Formula, System, Theory, Remark, Energy relative to the bulk rutile (P42/mnm) phase [meV per cation]
isolated slab of 2 cation layers cleaved from bulk brookite TiO2 parallel to (001), "indexed on a 9.2 × 5.4 × 5.1 Å cell, bare", r2SCAN+rVV10, "not checked against measurements; the film left that phase as it relaxed, and what it became depends on the search; these methods wrongly put other TiO2 phases below rutile", 726.6